First-principles data

Ag2 S2 Sr1 in I4/mmm, No. 139 by PET-OMAD-S (machine-learned potential) -> lowest zone-center optical phonon frequency (negative if imaginary) 44.52 cm-1
Ir4 Sc3 Zn1 in R-3m, No. 166 by PET-OMat-S (machine-learned potential) -> lowest zone-center optical phonon frequency (negative if imaginary) 81.48 cm-1
Mg1 Pb3 S6 Sn2 in C2/m, No. 12 by PET-OMAD-S (machine-learned potential) -> lowest zone-center optical phonon frequency (negative if imaginary) 37.02 cm-1
Hf1 Nb1 S4 in P-3m1, No. 164 by rVV10 -> lowest zone-center optical phonon frequency (negative if imaginary) 19.07 cm-1
F1 Mg6 N1 Si2 in Fm-3m, No. 225 by PBEsol -> lowest zone-center optical phonon frequency (negative if imaginary) -80.36 cm-1
Cd3HgSSe3 in P3m1 by r2SCAN -> lowest zone-center optical phonon frequency (negative if imaginary) 22.17 cm-1
Ga1 Ni3 Pd4 in I4/mmm, No. 139 by MACE-MPA-0 (machine-learned potential) -> lowest zone-center optical phonon frequency (negative if imaginary) 101.8 cm-1
Ga1 Hf2 Mn3 in R-3m, No. 166 by PET-OMat-S (machine-learned potential) -> lowest zone-center optical phonon frequency (negative if imaginary) 120.0 cm-1
C<sub>12</sub>H<sub>16</sub>HgN<sub>2</sub>S<sub>8</sub> in C2/m, No. 12 by rVV10 -> lowest zone-center optical phonon frequency (negative if imaginary) 11.73 cm-1
Ni1 Ru2 W3 in P4/mmm, No. 123 by HSE06 -> lowest zone-center optical phonon frequency (negative if imaginary) 81.68 cm-1
Si1 Sn1 in P6<sub>3</sub>mc, No. 186 by PBEsol -> lowest zone-center optical phonon frequency (negative if imaginary) 48.19 cm-1
Ba1 H3 Ra2 Sc3 Si3 in R3, No. 146 by PET-MAD-S 1.6 (machine-learned potential) -> lowest zone-center optical phonon frequency (negative if imaginary) 45.61 cm-1